First-principles data

1. vacancy-ordered double perovskite Rb2ZrCl6 (Fm-3m), (111) surface, ending in RbCl3 over Zr, from the bulk band edges: r²SCAN+rVV10 CBM depth below vacuum 3.20 eV
2. ordered BeGe0.5Si0.5As2 (I-4), beryllium monovacancy, site 2a at 0 0 0, in the growth that favours it most: r²SCAN with HSE06 band edges (remark: further charges may be stable) formation energy in the +2 charge state with the Fermi level at the valence band maximum 2.73 eV, formation energy in the -1 charge state with the Fermi level at the valence band maximum 2.37 eV, formation energy in the -2 charge state with the Fermi level at the valence band maximum 3.09 eV
3. BaWO4 (P21/c), N on O's site, site 4e at 0.22 0.73 0.55: r²SCAN with HSE06 band edges zero-phonon line for electron capture in charge state 0 2.97 eV, relaxation energy E_rel (electron capture, initial charge 0) 1.30 eV, ⟨ħω⟩ (e⁻ capture, initial q = 0) 57 meV, lower bound on the electron–phonon coupling strength (Huang–Rhys S) for electron capture at defect charge 0 22.7, classical electron capture barrier ΔEb (initial charge 0) 0.53 eV, peak emission energy Eem for electron capture at charge 0 (if radiative) 1.67 eV
4. C2H2AgClN2S2 (P212121), (0 0 1) slab, H-terminated, with N beneath, from the bulk band edges: r²SCAN+rVV10 CBM depth below vacuum 3.45 eV
5. BaMnSbF (P4/nmm), (102) surface, ending in MnF over Sb: r²SCAN+rVV10 ESS − EV (filled surface states) 0.17 eV, direction-averaged surface stress (tensile positive) 0.3 N/m
6. dinickel boride (Ni2B) (I4/mcm), single silicon impurity atom: r2SCAN meta-GGA (remark: it replaces B; with a chemical potential of -0.66 eV for the replaced atom) heat of solution ΔH_sol from the pure element -0.52 eV
7. LiSr2Al(CN2)4 (C2/c), (11-1) surface, ending in LiAl over 3 N, from the bulk band edges: HSE06 hybrid DFT ionization potential 7.14 eV
8. Cs2PuAs2O6 (C2/m): HSE06 hybrid DFT theoretical single-layer band gap 2.77 eV
9. ZrTaSb (I4/mmm), (1 1 0) slab, terminated by half a layer of Ta, with ZrSb beneath: r2SCAN meta-GGA E_vac − EF 3.90 eV
10. Si2BAs (I-42d), (1 0 1) slab, Si-terminated, with As beneath, from the bulk band edges: HSE06 hybrid DFT ionization potential 4.93 eV
11. MgCoBO4 (Pnma), silicon-on-boron substitution, in the growth that favours it most: r²SCAN with HSE06 band edges formation energy in the +1 charge state with the Fermi level at the valence band maximum -1.17 eV, formation energy in the 0 charge state with the Fermi level at the valence band maximum 2.01 eV
12. Cu2HgSnTe2Se2 (C2), (110) surface, ending in Hg over Te: r²SCAN+rVV10 E_vac − EF 5.13 eV
13. Y2Hf2O5Se2 (I4/mmm), magnesium-on-yttrium substitution: HSE06 hybrid DFT (remark: further charges may be stable) (0/-1) thermodynamic transition level above the valence band edge 0.04 eV, (0/-1) thermodynamic transition level below the conduction band edge 3.06 eV
14. Sr2PtSbO6 (C2/m), (2 0 -1) slab, terminated by half a layer of O, with half a layer of Sb, half a layer of O and Sr beneath, from the bulk band edges: r2SCAN meta-GGA CBM depth below vacuum 4.73 eV
15. defect chalcopyrite CdAl2Te4 (I-4), indium-on-cadmium substitution: r²SCAN+rVV10 with HSE06 band edges unpaired electron count at charge +1 0.00, unpaired electron count at charge 0 1, unpaired electron count at charge -1 0.00
16. ZnSn0.5Ge0.5As2 (I-42d), random mixed crystal: r²SCAN+rVV10 V/N 23.6 Å^3/atom